DFT results

[PBE] monoclinic Ga4P3As (space group Cm): d_min(P–first shell) = 2.372 Å, longest P–X distance (X = first-shell neighbor) = 2.405 Å
[PBE] GaAl3P2As2 (space group Pm): d_min(P–first shell) = 2.381 Å, longest P–X distance (X = first-shell neighbor) = 2.410 Å
[PBEsol] monoclinic Ga6PAs2Sb3 (space group Pm): d_min(P–first shell) = 2.349 Å, longest P–X distance (X = first-shell neighbor) = 2.466 Å
[PBEsol] WP2 (space group C2/m): d_min(P–first shell) = 2.191 Å, longest P–X distance (X = first-shell neighbor) = 2.774 Å
[PBEsol] B8N7P (space group Pm): d_min(P–first shell) = 1.768 Å, longest P–X distance (X = first-shell neighbor) = 1.844 Å